DD-RSH-CAM run on ordered Hf0.5Zr0.5O2 (P2_1), K substitutional on Zr, an ordered alloy finished: distance from the K atom to its nearest neighbour, O (charge +1) = 2.35 Å, displacement of the K atom from the lattice site (charge +1) = 0.37 Å, distance from the K atom to its nearest neighbour, O (charge -1) = 2.36 Å, displacement of the K atom from the lattice site (charge -1) = 0.38 Å, distance from the K atom to its nearest neighbour, O (charge -2) = 2.31 Å, displacement of the K atom from the lattice site (charge -2) = 0.15 Å
HSE run on PbZrO3 (lead(II) zirconate) (Pbam), K substitutional on Pb, on the 4h site with 8 O neighbours at a mean 2.73 Å finished: distance from the K atom to its nearest neighbour, O (charge +3) = 2.66 Å, displacement of the K atom from the lattice site (charge +3) = 0.36 Å, distance from the K atom to its nearest neighbour, O (charge -1) = 2.69 Å, displacement of the K atom from the lattice site (charge -1) = 0.29 Å